Simulation summary

LAK gives the (11-20) surface of LaBiS3 (P3m1) (6.9 Å film) (remark: doubtful: it includes the strain energy of another functional's geometry) a surface energy per unit area of 0.30 J/m².